RbSbF3Br (space group P-1), P substituting for Sb, 1 in 6 by HISS → computed largest spacing between adjacent energy levels near the Fermi level 5.191 eV, computed HOMO-LUMO energy gap ΔE_HL 5.191 eV
TaAu5 (space group P4/mmm), (110) surface, 4.1 Å film by r2SCAN+SOC → electronic density of states near the Fermi level (within about 0.2 eV) 0.551 states/eV per atom
HfZrNi4 (space group F-43m), neutral Hf on the Zr site, 24-atom cell, from the pure elements by HSE06 (remark: doubtful: it includes the strain energy of another functional's geometry) → formation enthalpy -0.22 eV
In5AlPSb5 (space group P1) by r2SCAN → computed HOMO-LUMO energy gap ΔE_HL 0.138 eV
UB2C (space group Pmma), (001) surface, 12.2 Å film by SG4 (remark: doubtful: it includes the strain energy of another functional's geometry) → surface energy per unit area 3.56 J/m2
GaAl2Te3 (space group C2/m), Cd substitutional on Al (next to 1 Al and 3 Te), 1 in 12 by BLYP+D3(BJ) (remark: doubtful: the moment doesn't fit the electron count, so bands are partly filled on this k-mesh) → net μ_spin per cell 0.725 Bohr magnetons, largest local spin magnetic moment μ_spin 0.173 Bohr magnetons
La3Rh2NiSn3 (space group P-62m), (10-10) surface, 12.9 Å film by LDA (remark: doubtful: it includes the strain energy of another functional's geometry) → surface energy per unit area 1.27 J/m2
MnAuO3 (space group P21/m), (100) surface, 13.3 Å film by HISS (remark: not the ground state) → largest local spin magnetic moment μ_spin 3.485 Bohr magnetons
Ag17Cu3 (space group P1), Cd substituting for Ag (site 13 of 17), 1 in 34 by PET-OMat-S (machine-learned potential) → energy of substitution -0.26 eV
NaBeSb (space group P63/mmc), (11-20) surface, 6.2 Å film by PBEsol → surface energy per unit area 0.80 J/m2
SrInP (space group P4/nmm), (100) surface, 4.3 Å film by HSE06 → EA 3.16 eV
CuCNS (space group P6_3mc), Fe substitutional on Cu, 1 in 8 by PBEsol → energy of substitution 0.94 eV
SnSiN2 (space group Ima2) by r2SCAN → m_e* 0.32 mₑ
Ge3Si (space group P2_1/m), neutral Ge on the Si site, 32-atom cell by LDA → computed HOMO-LUMO energy gap ΔE_HL 0.000 eV
Hf3Ti3GeSi2 (space group P-62m) by PET-MAD-S 1.6 (machine-learned potential) → frequency of the lowest Γ-point optical mode (negative values denote imaginary frequencies) 100.8 cm⁻¹
BaAs2Te2Se6 (space group P-1), (110) surface, 8.6 Å film by r2SCAN+SOC (remark: doubtful: it includes the strain energy of another functional's geometry) → surface energy per unit area 0.14 J/m2
Li7AuN2 (space group Cmmm), neutral N vacancy, 40-atom cell by MGGAC → computed largest spacing between adjacent energy levels near the Fermi level 0.212 eV, computed HOMO-LUMO energy gap ΔE_HL 0.000 eV
CdGa2GeO6 (space group C2/c), (001) surface, 7.9 Å film by HSE06 → EA 4.99 eV
chalcopyrite BeGeAs2 by MACE-MPA-0 (machine-learned potential) → E_form -0.18 eV/atom
Y2AuZn (space group P4/mmm), Ag substitutional on Au, 1 in 8 by r2SCAN+SOC → electronic density of states near the Fermi level (within about 0.4 eV) 0.616 states/eV per atom
Pd2NiTe2 (space group Ibam), (010) surface, 5.6 Å film by PBEsol → electronic density of states near the Fermi level (within about 0.2 eV) 0.564 states/eV per atom
AgC2N3 (space group Pnma) by PBEsol → computed largest spacing between adjacent energy levels near the Fermi level 3.277 eV, computed HOMO-LUMO energy gap ΔE_HL 3.277 eV
Ba4AsSe2 (space group Cmcm), (110) surface, 8.7 Å film by LDA (remark: doubtful: it includes the strain energy of another functional's geometry) → surface energy per unit area 0.67 J/m2
Pt3SSe3Te2 (space group Cm), Bi substitutional on Te (site 2 of 2), 1 in 12 by HSE06+D3(BJ) → electronic density of states near the Fermi level (within about 0.4 eV) 0.142 states/eV per atom